Computed values

| Compound | Symmetry | Case | Functional | Remark | Result |
|---|---|---|---|---|---|
| monoclinic IGZO | P2/m | pair made of a lithium-on-zinc substitution and a tungsten-on-indium substitution (Li_Zn–W_In), ordered rows of Ga and Zn, +1 charge state, total spin 1/2, at the In site 6-fold coordinated by O (average 2.19 Å), near-C1 symmetry | DD-PBE0 on HSE06 geometries | sensitive to the k-mesh | total gallium spin population 0.01 electrons; total indium spin population 0.03 electrons; total lithium spin population 0.00 electrons; total oxygen spin population 0.19 electrons; total tungsten spin population 0.77 electrons; total zinc spin population 0.00 electrons |
| beta-gallium oxide | - | pair made of a germanium-on-gallium substitution and a titanium-on-gallium substitution (Ge_Ga–Ti_Ga), S = 1/2 center of charge +1 and roughly C1 symmetry, on one Ga site coordinated by 4 O at 1.84 Å on average and another by 6 O at 2.00 Å on average | DD-PBE0 on HSE06 geometries | - | total gallium spin population 0.02 electrons; total germanium spin population 0.00 electrons; total oxygen spin population 0.08 electrons; total titanium spin population 0.90 electrons |